DFT results

dimolybdenum carbide(11-20) (#166), t_film = 7.4 Å by r²SCAN -> specific surface energy 3.31 J/m2
Ga₃AlSeTe₅(010) (#8), t_film = 8.3 Å by GAM (remark: doubtful: it includes the strain energy of another functional's geometry) -> specific surface energy 0.19 J/m2
SrNi₂Ga₂(100) (#129), t_film = 8.4 Å by HSE (remark: doubtful: it includes the strain energy of another functional's geometry) -> specific surface energy 1.00 J/m2
Y₆N₅F(010) (#12), t_film = 15.5 Å by SevenNet-0 (machine-learned potential) -> specific surface energy 1.90 J/m2
Fe₅Co₃PtNi(110) (#99), t_film = 3.8 Å by HSE (remark: doubtful: it includes the strain energy of another functional's geometry) -> specific surface energy 2.29 J/m2
LaScNi2Si2 (P-3m1), (11-20) surface, 4.1 Å film by r2SCAN+rVV10 -> specific surface energy 1.70 J/m2
GdRu2B2 (Fddd), (010) surface, 4.4 Å film by r²SCAN -> specific surface energy 1.99 J/m2
AgBSe2 (I-42d), (110) surface, 6.0 Å film by GGA-PBEsol -> specific surface energy 0.27 J/m2
Ta6Ni7 (R-3m), (10-11) surface, 8.2 Å film by r2SCAN+rVV10 -> specific surface energy 3.30 J/m2
Co2N (P-31m), (11-20) surface, 9.3 Å film by GGA-PBEsol -> specific surface energy 2.16 J/m2
MoPd₃(10-10) (#166), t_film = 7.9 Å by PET-MAD-S 1.6 (machine-learned potential) -> specific surface energy 2.01 J/m2
half-Heusler ZrIrAs(110) (#216), t_film = 17.2 Å by GGA-PBEsol -> specific surface energy 1.89 J/m2
CsRbLa₂O₄(11-20) (#187), t_film = 3.7 Å by GGA-PBEsol -> specific surface energy 0.50 J/m2
Bi₂AsSe(11-20) (#166), t_film = 10.2 Å by LDA (remark: doubtful: it includes the strain energy of another functional's geometry) -> specific surface energy 0.49 J/m2
BeZn₃SeTe₃(010) (#8), t_film = 10.3 Å by PBEsol+D3(BJ)+U (remark: doubtful: it includes the strain energy of another functional's geometry) -> specific surface energy 0.56 J/m2
Pd₃Au(100) (#139), t_film = 5.9 Å by GGA-PBEsol -> specific surface energy 1.81 J/m2